DFT results

- orthorhombic LiCrO2 (lithium chromium oxide) in Cmc2_1, orthorhombic, species: Li: r2SCAN+U energy required to release solid lithium 3.30 eV per Li atom, weight loss as lithium in the first decomposition step 4.6 %
- triclinic Rb2Li2SiO4 in P-1, triclinic, species: Li: r²SCAN energy required to release solid lithium 3.19 eV per Li atom, weight loss as lithium in the first decomposition step 2.8 %